DFT results

r²SCAN gives PtPrF7 [#14] a DOS effective mass md* of the conduction band of 10 mₑ, an effective DOS Nc (T = 300 K) of 7.9e+20 cm⁻³, an energy distance from the lowest conduction band to the next of 0.00 eV, an effective hole mass of 9.2 mₑ, a hole DOS mass mdh of 16 mₑ and a valence-band effective DOS at 300 K of 1.6e+21 cm⁻³. r²SCAN predicts that MnCu4Te4 [#121] has an elastic modulus c11 of 72.5 GPa, an elastic modulus c12 of 47.0 GPa, an elastic modulus c13 of 46.8 GPa, an elastic modulus c33 of 81.5 GPa, an elastic modulus c44 of 26.0 GPa and an elastic modulus c66 of 29.3 GPa. r²SCAN predicts that Ca8PtAu2 [C2/m] has a CIELAB lightness L* of 85, a color coordinate a* of 0.00, a CIELAB b* of 3 and a chroma in the CIE L*a*b* colour space of 3. r²SCAN predicts that AlGaGe [#216] has a Ga 4s electron count per atom (filled states) of 1.3, a centroid of the occupied Ga 4s PDOS (EF = 0) of -5.43 eV, a Ga 4p electron count per atom (filled states) of 1.7, a centroid of the occupied Ga 4p PDOS (EF = 0) of -4.18 eV, an Al 3p electron count per atom (filled states) of 2.0 and a centroid of the occupied Al 3p PDOS (EF = 0) of -5.06 eV. r2SCAN+rVV10 gives In3Sb [#194] an average QTAIM charge of In of 0.19 e and an average QTAIM charge of Sb of -0.58 e. r²SCAN predicts that AlMgCa [#59] has a Mg–Al nearest-neighbor distance of 2.91 angstrom and a Ca–Al nearest-neighbor distance of 3.23 angstrom. r2SCAN+U gives NpRbO3 [#221] a highest spin moment in any atom-centred sphere of 1.88 Bohr magnetons. r²SCAN gives the 155Gd Mössbauer parameters of TaGdO4 [#36] a gadolinium isomer shift δIS (rel. to source in SmPd3 matrix) of 0.60 mm/s, a quadrupolar coupling constant at the Gd nucleus of 11.57 mm/s, a principal component of the electric field gradient at the gadolinium site of 26.3 ×10²¹ V/m² and a (Vxx − Vyy)/Vzz at the Gd site of 0.13. r²SCAN predicts that GaFe14Mn [#65] has an average QTAIM charge of Mn of 0.27 e, an average QTAIM charge of Fe of -0.01 e and an average QTAIM charge of Ga of -0.14 e. r2SCAN+rVV10 shifted to the HSE06 gap predicts that TiRbCsTe3 [#12] has a calculated absorption edge offset above Eg of 0.27 eV, an E_onset (direct absorption, α = 10/μm) of 2.42 eV, a direct-transition absorption coefficient α(589 nm) of 4.2 per μm and a theoretical maximum power conversion efficiency of a 0.5 μm thick solar cell from direct absorption of 24.7 %. r2SCAN+U predicts that V2PdNiO8 [#164] has an O 2p electron count per atom (filled states) of 4.8 and a mean energy of the filled oxygen 2p states measured from the valence band edge of -2.73 eV. r²SCAN predicts that Al2ZnMg6 [#189] has a Mg–Zn nearest-neighbor distance of 2.76 angstrom and a Mg–Al nearest-neighbor distance of 2.91 angstrom. r²SCAN gives AuScSnS3 [Pnma] an average QTAIM charge of Au of -0.01 e, an average QTAIM charge of Sc of 1.88 e, an average QTAIM charge of Sn of 1.16 e and an average QTAIM charge of S of -1.01 e. r²SCAN predicts that Ca3NiCu [P21/m] has a volume per atom of 25.7 Å3/atom. r2SCAN+rVV10 gives GaTe [#166] a calculated bandgap energy of 0.40 eV. Experimentally, GaTe (monoclinic, C2/m) has a band gap of 1.8 eV (direct). r²SCAN gives Al2Ir3Mn [#123] a D(EF) of 0.21 per eV per atom.